formula & space group & functional & E_f [eV/atom] \\
\hline
K₃O₆PmSm₂ & C2/m, #12 & r2SCAN meta-GGA & -2.9 \\
HfNi₂Sc & Fm-3m, #225 & r2SCAN meta-GGA & -0.4 \\
BiIn₂Pd₈ & C2/m, #12 & r2SCAN meta-GGA & -0.4 \\
Er₃FO₁₀Si₃ & P2₁/c, #14 & r2SCAN meta-GGA & -3.6 \\
Y10Ga3Si3 & P-62m & r2SCAN meta-GGA & -0.7 \\
IMg₂NaO₆ & Pnnm, #58 & r2SCAN meta-GGA & -1.7 \\
CeMnNaO₆W & R3m, #160 & r²SCAN+U & -2.6 \\
Heusler CuAuZn2 & Fm-3m & r2SCAN meta-GGA & -0.2 \\
Fe₃Ni₂Pd₂ & Cmmm, #65 & r2SCAN meta-GGA & 0.0 \\
GeMgSb₂ & I-42d, #122 & r²SCAN+rVV10 & -0.1 \\
C₆FeFr₂MnN₆ & Fm-3m, #225 & r2SCAN meta-GGA & -0.3 \\
Au₂ScSr & P4/mmm, #123 & r2SCAN meta-GGA & -0.8 \\
InPr₁₂Pt₇ & I4/mcm, #140 & r2SCAN meta-GGA & -1.0 \\
Ta₄Te₄V & Pbam, #55 & r²SCAN+rVV10 & -0.4 \\
InNiSr & C2/m, #12 & r2SCAN meta-GGA & -0.3 \\
Cl₂Cu₃O₆Se₂ & C2/m, #12 & r²SCAN+U+rVV10 & -0.8 \\